Formula, System, Theory, Remark, Charge state stable throughout the band gap of Si0.75Ge0.25 [e]
an O vacancy with added H and Cl near the interface of SiO2 on Si0.75Ge0.25(001) strained to Si, 0.3 Å into the Si0.75Ge0.25 from interface 1, r2SCAN meta-GGA, one site in one model; shallow levels aren't counted, 0.00